Crystal & Symmetry & System & Theory & Remark & Mean electron effective mass [electron masses] & expt. \\
\hline
tetragonal BaTiO3 & No. 99 & +1% strain applied along the [001] axis & TPSS & doubtful & 0.67 & unstrained BaTiO3 (P4mm): electron mass 6.5 m_e \\
Pb2SnTiO6 & No. 107 & - & PBEsol+U & - & 0.32 & - \\
Al5NP3As & Imm2 & - & r2SCAN+D3(BJ) & - & 0.35 & - \\
ScGaO3 & No. 155 & - & DFT (LDA) & - & 0.45 & - \\